Computed values

1. trigonal Pt2ZnGa2 (No. 164): r²SCAN (remark: without LO-TO splitting) highest-frequency Γ mode without LO–TO splitting 222 cm-1
2. cubic MnNi15 (No. 221): PBEsol D(E) averaged from about 0.4 eV below to about 0.4 eV above EF 1.901 states/eV per atom, electron spin polarization in an energy window around EF -35.75 %, max. atomic spin moment ms 3.022 μ_B
3. rhombohedral In4AlP2As3 (No. 160): PBEsol V/N 26 Å³/atom
4. tetragonal U2Ir2Sn (No. 127): LDA D(E) averaged from about 0.2 eV below to about 0.2 eV above EF 2.191 states/eV per atom, electron spin polarization in an energy window around EF 57.85 %, max. atomic spin moment ms 0.809 μ_B
5. monoclinic Sc6Bi2SbTe3 (No. 12): HSE12s+SOC D(E) averaged from about 0.4 eV below to about 0.4 eV above EF 0.465 states/eV per atom
6. monoclinic C14H24Ge2 (No. 12), at 4 GPa: HSE06+D3 theoretical band-gap energy 5.3 eV
7. tetragonal Pd6CdSb (No. 123), on the lattice of Pd6InSb: r²SCAN D(E) averaged from about 0.2 eV below to about 0.2 eV above EF 0.634 states/eV per atom
8. rhombohedral BSe (No. 166), at 1 GPa: TASK CBM effective mass 0.35 m_e
9. monoclinic Rb3NbSe3Te (No. 9): PET-OMAD-S+D3(BJ) (machine-learned potential) V/N 34 Å³/atom
10. NbWCN (Pm): r²SCAN theoretical band-gap energy 0.0 eV
11. trigonal IrNi4Ag3 (No. 156): PET-OMat-S (machine-learned potential) V/N 14 Å³/atom
12. monoclinic Ti2CuAl (No. 11): vdW-DF (remark: doubtful: it includes the strain energy of another functional's geometry) enthalpy of formation -0.2 eV atom⁻¹
13. Al7Sb5As2 (R3m): rMGGAC theoretical direct band gap 1.524 eV
14. tetragonal WFePt6 (No. 123): r²SCAN net magnetization 0.0 μ_B/atom
15. monoclinic C4H7I2NTe2 (No. 9), +1.2% uniaxial strain along [001]: r²SCAN reciprocal of the direction-averaged inverse hole effective mass 2.980 m_e, elastic strain energy 0.074 meV/atom, uniaxial stress (tension positive) 0.113 GPa
16. tetragonal Li2MnCl4 (No. 121): LDA enthalpy of formation -1.5 eV atom⁻¹
17. orthorhombic Cr5Ge (No. 65), on the lattice of Cr5Si: r²SCAN mean nearest-neighbor separation 2.396 Å, average Ge-site bond length (14 nearest neighbors) 2.617 Å
18. orthorhombic Ti3WN6 (No. 36): PBEsol theoretical direct band gap 1.067 eV
19. monoclinic C10H4Br4N2 (No. 9), at 6 GPa: rVV10 (remark: doubtful: the cell isn't fully relaxed) theoretical direct band gap 2.772 eV
20. tetragonal Li4IrO4 (No. 87): r²SCAN (remark: not the ground state) bulk modulus 66 GPa
21. LaPdAl (C2/m): MACE-MPA-0 (machine-learned potential) min. optical phonon freq. at Γ (imag. as negative) 57.90 cm-1
22. tetragonal KSrBi (No. 129): LAK V/N 47 Å³/atom
23. Ga2Al3NAs4 (R3m): PBEsol enthalpy of formation -0.3 eV atom⁻¹
24. tetragonal Ge2Hg2STe3 (No. 123), on the lattice of Ge2Sn2STe3: SCAN D(E) averaged from about 0.2 eV below to about 0.2 eV above EF 0.257 states/eV per atom
25. triclinic C9H7N5 (No. 2), at 4.5 GPa: r2SCAN+D3(BJ) (remark: doubtful) reciprocal of the direction-averaged inverse hole effective mass 2.675 m_e
26. hexagonal Mg4Pt2GaSn (No. 187), +1% uniaxial strain along [1-100]: SevenNet-0 (machine-learned potential) V/N 19 Å³/atom
27. cubic Sr2AlNbO6 (No. 225), +2.4% uniaxial strain along [111]: PBEsol elastic strain energy 5.953 meV/atom, uniaxial stress (tension positive) 6.735 GPa
28. orthorhombic GeSiO4 (No. 65): r2SCAN+rVV10 theoretical direct band gap 4.018 eV
29. orthorhombic HfTi3Ge4 (No. 47), on the lattice of HfTi3Si4: LDA D(E) averaged from about 0.2 eV below to about 0.2 eV above EF 0.493 states/eV per atom
30. tetragonal SrAu4Sb4 (No. 87): PBEsol elastic stiffness constant C11 79.83 GPa, elastic stiffness constant C12 37.88 GPa, elastic stiffness constant C13 38.75 GPa, elastic stiffness constant C33 102.9 GPa, elastic stiffness constant C44 9.03 GPa
31. monoclinic Mn8Te3Se5 (No. 8), on the lattice of Zn8Te3Se5: HSE06 max. atomic spin moment ms 4.582 μ_B
32. Ru2Pt7 (P-31m): PBEsol D(E) averaged from about 0.2 eV below to about 0.2 eV above EF 1.460 states/eV per atom, arithmetic mean of the Voigt and Reuss shear moduli 107.4 GPa, Hill-averaged Young's modulus 287.9 GPa, elastic stiffness constant C11 447.3 GPa, elastic stiffness constant C12 243.1 GPa, elastic stiffness constant C13 209.8 GPa